Computed values

At the r2SCAN+rVV10 with HSE06 band edges level, C on P's site in AgP15 (P-1) (site 2i at 0.12 0.65 0.64, in the growth that favours it most) shows a defect formation energy at mid-gap of 2.03 eV.